Simulation summary

compound & space group & case & theory & refractive-index anisotropy at 1550 nm \\
\hline
Na3SbS4 & I-43m & wavelength: 1550 & crystal optics for second-harmonic generation (r2SCAN's bands, shifted to HSE06's gap) & 0.000 \\